Calculated properties

DD-r2SCAN run on baddeleyite-type hafnium oxide, Hf self-interstitial, N↑ − N↓ equivalent to 1 μB at q = +3 and 0 μB at q = +2 (remark: the host also self-traps holes; such values missed their lab check) finished: vertical emission energy for radiative capture of a hole by the defect in charge state +2 = 3.62 eV, vertical photoionization energy for hole emission from charge state +3 = 5.31 eV
DD-r2SCAN run on diamond cubic Si (Fd-3m), Bi on Si's site next to a vacancy of Si, net spin 1 μB at charge 0 and 2 μB at charge -1 (remark: the spin is unsure; may be a broken-symmetry spin state; such values missed their lab check) finished: vertical PL energy, conduction band electron captured by the defect at q = 0 = 0.26 eV, vertical optical transition energy for electron ionization at q = -1 = 0.47 eV, vertical emission energy for radiative capture of a hole by the defect in charge state -1 = 0.68 eV, vertical photoionization energy for hole emission from charge state 0 = 0.89 eV
DFT (r2SCAN) run on gallium nitride (GaN), B-for-Ga substitution next to a Ga-site vacancy, total magnetization (μB): 1 for q = +2, 0 for q = +1, metastable minimum for q = +1 (remark: the same atoms are lower as another defect; the spin is unsure; may be a broken-symmetry spin state; one charge would lose its carrier to a band; such energies were too low in their lab check) finished: vertical PL energy, conduction band electron captured by the defect at q = +2 = 1.91 eV, vertical photoionization energy for hole emission from charge state +2 = 0.45 eV
HISS run on monoclinic zirconia (#14), Al-for-Zr substitution, N↑ − N↓ equivalent to 1 μB at q = 0 and 0 μB at q = -1 (remark: the same atoms are lower as another defect; such values missed their lab check) finished: vertical PL energy, conduction band electron captured by the defect at q = 0 = 3.02 eV
DD-r2SCAN run on HZO (HfZrO4) (#7), Co-for-Hf substitution, N↑ − N↓ equivalent to 5 μB at q = 0 and 4 μB at q = -1 (remark: the same atoms are lower as another defect; such values missed their lab check) finished: vertical PL energy, conduction band electron captured by the defect at q = 0 = 3.66 eV, vertical optical transition energy for electron ionization at q = -1 = 6.03 eV
DFT (r2SCAN) run on quartz (silica) (#154), P-for-Si substitution next to an O-site vacancy, total magnetization (μB): 1 for q = +2, 0 for q = +1, metastable minimum for q = +1 (remark: such energies were too low in their lab check) finished: vertical PL energy, conduction band electron captured by the defect at q = +2 = 3.63 eV, vertical photoionization energy for hole emission from charge state +2 = 2.98 eV
DD-r2SCAN run on IGZO (InGaZnO4) (#10), Os-for-Ga substitution, cation-ordered structure, total magnetic moment 1 μB for q = +2 and 0 μB for q = +1 (remark: the spin is unsure; such values missed their lab check) finished: vertical PL energy, conduction band electron captured by the defect at q = +2 = 0.60 eV, vertical optical transition energy for electron ionization at q = +1 = 2.55 eV, vertical emission energy for radiative capture of a hole by the defect in charge state +1 = 1.53 eV, vertical photoionization energy for hole emission from charge state +2 = 3.48 eV
DFT (r2SCAN) run on 4H-silicon carbide (#186), Ta interstitial, N↑ − N↓ equivalent to 0 μB at q = +3 and 1 μB at q = +2 (remark: such energies were too low in their lab check) finished: vertical PL energy, conduction band electron captured by the defect at q = +3 = 1.52 eV, vertical optical transition energy for electron ionization at q = +2 = 2.33 eV, vertical emission energy for radiative capture of a hole by the defect in charge state +2 = 0.28 eV, vertical photoionization energy for hole emission from charge state +3 = 1.09 eV
DD-r2SCAN run on β-silicon nitride, C interstitial, total magnetization (μB): 1 for q = -1, 0 for q = -2, metastable minimum for q = -2 (remark: such values missed their lab check) finished: vertical PL energy, conduction band electron captured by the defect at q = -1 = 1.47 eV, vertical optical transition energy for electron ionization at q = -2 = 4.37 eV, vertical emission energy for radiative capture of a hole by the defect in charge state -2 = 2.58 eV, vertical photoionization energy for hole emission from charge state -1 = 5.48 eV
DD-r2SCAN run on beta-Ga2O3 (C2/m), Ni on Ga's site, on the Ga site with 6 O neighbours at a mean 2.00 Å, net spin 1 μB at charge 0 and 2 μB at charge -1 (remark: the host also self-traps holes; such values missed their lab check) finished: vertical emission energy for radiative capture of a hole by the defect in charge state -1 = 0.93 eV, vertical photoionization energy for hole emission from charge state 0 = 3.28 eV